At the r²SCAN level, SrCo6Ga12 (R-3m) shows a cobalt 3d occupation number per atom of 8.0, a centroid of the occupied Co 3d PDOS (E$_{F}$ = 0) of -1.62 eV, a gallium 4s occupation number per atom of 1.1, a centroid of the occupied Ga 4s PDOS (E$_{F}$ = 0) of -6.44 eV, a gallium 4p occupation number per atom of 2.2 and a centroid of the occupied Ga 4p PDOS (E$_{F}$ = 0) of -3.72 eV.
According to r²SCAN, rubidium beryllium fluoroborate (RbBe$_{2}$(BO$_{3}$)F$_{2}$) (R$\bar{3}$c, #167) has a fluorine 2p occupation number per atom of 5.7 and a VBM-referenced center of mass of the occupied F 2p partial DOS of -1.81 eV.
According to r²SCAN, Ga8Mn4Y (I4/mmm) has an yttrium 4d occupation number per atom of 2.2, a centroid of the occupied Y 4d PDOS (E$_{F}$ = 0) of -2.71 eV, a manganese 3d occupation number per atom of 5.7, a centroid of the occupied Mn 3d PDOS (E$_{F}$ = 0) of -2.71 eV, a gallium 4s occupation number per atom of 1.1 and a centroid of the occupied Ga 4s PDOS (E$_{F}$ = 0) of -6.81 eV.
According to r²SCAN, C15 LaOs2 (Fd-3m) has a lanthanum 5d occupation number per atom of 2.3, a centroid of the occupied La 5d PDOS (E$_{F}$ = 0) of -2.70 eV, a lanthanum 4f occupation number per atom of 0.3, a centroid of the occupied La 4f PDOS (E$_{F}$ = 0) of -1.58 eV, an osmium 5d occupation number per atom of 6.9 and a centroid of the occupied Os 5d PDOS (E$_{F}$ = 0) of -2.45 eV.
At the r²SCAN level, the magnesium scandium sulfide MgSc$_{2}$S$_{3}$ (P$\bar{3}$m1, #164) shows a scandium 3d occupation number per atom of 2.0, a sulfur 3p occupation number per atom of 5.0 and a centroid of the occupied S 3p PDOS (E$_{F}$ = 0) of -5.42 eV.
At the r²SCAN level, the rhodium palladium boride Rh$_{3}$Pd$_{2}$B$_{2}$ (C2/m, #12) shows a rhodium 4d occupation number per atom of 8.2, a centroid of the occupied Rh 4d PDOS (E$_{F}$ = 0) of -2.92 eV, a palladium 4d occupation number per atom of 9.2, a centroid of the occupied Pd 4d PDOS (E$_{F}$ = 0) of -3.07 eV, a boron 2p occupation number per atom of 2.3 and a centroid of the occupied B 2p PDOS (E$_{F}$ = 0) of -4.79 eV.
At the r²SCAN level, intermetallic LaCoGa (P2$_{1}$/c, #14) shows a gallium 4s occupation number per atom of 1.2, a centroid of the occupied Ga 4s PDOS (E$_{F}$ = 0) of -6.42 eV, a gallium 4p occupation number per atom of 2.2 and a centroid of the occupied Ga 4p PDOS (E$_{F}$ = 0) of -2.10 eV.
At the r²SCAN level, Sc2ZnGe2 (P4/mbm) shows a scandium 3d occupation number per atom of 2.0, a centroid of the occupied Sc 3d PDOS (E$_{F}$ = 0) of -2.05 eV, a zinc 3d occupation number per atom of 9.9, a centroid of the occupied Zn 3d PDOS (E$_{F}$ = 0) of -7.64 eV, a germanium 4s occupation number per atom of 1.4 and a centroid of the occupied Ge 4s PDOS (E$_{F}$ = 0) of -9.25 eV.
According to r²SCAN, intermetallic Ba$_{2}$MgGa$_{4}$Sn$_{3}$ (P$\bar{4}$m2, #115) has a tin 5s occupation number per atom of 1.3, a centroid of the occupied Sn 5s PDOS (E$_{F}$ = 0) of -7.78 eV, a tin 5p occupation number per atom of 2.9 and a centroid of the occupied Sn 5p PDOS (E$_{F}$ = 0) of -3.34 eV.
According to r²SCAN, intermetallic La$_{12}$MgIn$_{3}$ (P4/mmm, #123) has a lanthanum 5d occupation number per atom of 2.3, a centroid of the occupied La 5d PDOS (E$_{F}$ = 0) of -0.99 eV, a lanthanum 4f occupation number per atom of 0.1, a centroid of the occupied La 4f PDOS (E$_{F}$ = 0) of -0.71 eV, an indium 5s occupation number per atom of 1.2 and a centroid of the occupied In 5s PDOS (E$_{F}$ = 0) of -5.16 eV.
At the r²SCAN level, CsK2Mg2F7 (I4/mmm) shows a cesium 5p occupation number per atom of 5.9, a VBM-referenced center of mass of the occupied Cs 5p partial DOS of -3.82 eV, a potassium 3p occupation number per atom of 6.0, a VBM-referenced center of mass of the occupied K 3p partial DOS of -9.59 eV, a fluorine 2p occupation number per atom of 5.8 and a VBM-referenced center of mass of the occupied F 2p partial DOS of -1.10 eV.
According to r²SCAN, the sodium neodymium tungsten oxide Na$_{5}$NdW$_{4}$O$_{16}$ (I4$_{1}$/a, #88) has a neodymium 5d occupation number per atom of 1.1, a VBM-referenced center of mass of the occupied Nd 5d partial DOS of -2.76 eV, a tungsten 5d occupation number per atom of 3.2, a VBM-referenced center of mass of the occupied W 5d partial DOS of -3.37 eV, an oxygen 2p occupation number per atom of 4.9 and a VBM-referenced center of mass of the occupied O 2p partial DOS of -1.77 eV.
At the r2SCAN+rVV10 level, the francium titanium telluride Fr$_{3}$TiTe$_{3}$ (C2/m, #12) shows a titanium 3d occupation number per atom of 2.8, a VBM-referenced center of mass of the occupied Ti 3d partial DOS of -1.73 eV, a tellurium 5s occupation number per atom of 1.8, a VBM-referenced center of mass of the occupied Te 5s partial DOS of -10.96 eV, a tellurium 5p occupation number per atom of 5.0 and a VBM-referenced center of mass of the occupied Te 5p partial DOS of -2.29 eV.
According to r²SCAN, Mn8Sn2B3 (Pmmn) has a manganese 3d occupation number per atom of 5.7, a centroid of the occupied Mn 3d PDOS (E$_{F}$ = 0) of -2.69 eV, a tin 5s occupation number per atom of 1.5, a centroid of the occupied Sn 5s PDOS (E$_{F}$ = 0) of -8.34 eV, a tin 5p occupation number per atom of 3.2 and a centroid of the occupied Sn 5p PDOS (E$_{F}$ = 0) of -3.70 eV.
At the r2SCAN+rVV10 level, the thallium radium sulfide Tl$_{2}$RaS$_{2}$ (R$\bar{3}$m, #166) shows a thallium 6s occupation number per atom of 1.7, a VBM-referenced center of mass of the occupied Tl 6s partial DOS of -4.72 eV, a thallium 6p occupation number per atom of 1.2, a sulfur 3p occupation number per atom of 5.0 and a VBM-referenced center of mass of the occupied S 3p partial DOS of -1.84 eV.
According to r²SCAN, Mg$_{3}$BaSiN$_{4}$ (I4$_{1}$/a, #88) has a barium 5p occupation number per atom of 5.9, a VBM-referenced center of mass of the occupied Ba 5p partial DOS of -11.91 eV, a silicon 3p occupation number per atom of 1.1, a VBM-referenced center of mass of the occupied Si 3p partial DOS of -3.64 eV, a nitrogen 2p occupation number per atom of 4.9 and a VBM-referenced center of mass of the occupied N 2p partial DOS of -1.98 eV.